Calculated properties

Calculations on O substituting for N (site 1 of 2) in gamma-Nb4N3 (I4/mmm) (16.7% O) with DFT (PBE) yield a mean density of states in a window of roughly ±0.4 eV centred on EF of 0.371 states/eV per atom.

With rev-vdW-DF2, we obtain for boron on the carbon site (BC) (site 3 of 4) in trigonal Si2CGe (No. 156) (on 1 of 12 sublattice sites) a mean density of states in a window of roughly ±0.4 eV centred on EF of 0.156 states/eV per atom.

With DFT (PBEsol), we obtain for sulfur on the carbon site (SC) in rhombohedral Hf2CO (No. 166) (14.3% S doping) a mean density of states in a window of roughly ±0.4 eV centred on EF of 0.327 states/eV per atom.

With DFT (PBE), we obtain for silver on the copper site (AgCu) (site 1 of 4) in trigonal LiCu3In2 (No. 164) (5.56% Ag doping) a mean density of states in a window of roughly ±0.4 eV centred on EF of 0.389 states/eV per atom.

With MS2, we obtain for C14 Mg2Y (P63/mmc) a mean density of states in a window of roughly ±0.4 eV centred on EF of 1.022 states/eV per atom.

With DFT (PBEsol), we obtain for a neutral germanium vacancy (VGe) (site 3 of 3) in hexagonal Ge3C (No. 187) (supercell size: 32 atoms) a mean density of states in a window of roughly ±0.4 eV centred on EF of 0.247 states/eV per atom.

With RPBE, we obtain for TaNbRu5Co (Immm) a mean density of states in a window of roughly ±0.4 eV centred on EF of 1.125 states/eV per atom.

With PBE+D3(BJ), we obtain for the neutral oxygen self-interstitial (O_i) in monoclinic PdNb2O3S3 (No. 8) (supercell size: 27 atoms) a mean density of states in a window of roughly ±0.4 eV centred on EF of 0.130 states/eV per atom.

With LAK, we obtain for hexagonal Zr6FeS2 (No. 189) a mean density of states in a window of roughly ±0.4 eV centred on EF of 0.737 states/eV per atom.

Calculations on a neutral arsenic vacancy (VAs) in β-BaZn2As2 (No. 139) (supercell size: 25 atoms) with r2SCAN meta-GGA (remark: doubtful) yield a mean density of states in a window of roughly ±0.4 eV centred on EF of 0.159 states/eV per atom.

Calculations on orthorhombic Al2Cu (No. 63) with r2SCAN meta-GGA yield a mean density of states in a window of roughly ±0.4 eV centred on EF of 0.329 states/eV per atom.

Calculations on Fe8SnGeSi6 (R3) with PBE+rVV10L yield a mean density of states in a window of roughly ±0.4 eV centred on EF of 0.740 states/eV per atom, a spin polarization P close to the Fermi level of -44.11 % and a highest spin magnetic moment among all atomic sites of 1.816 Bohr magnetons.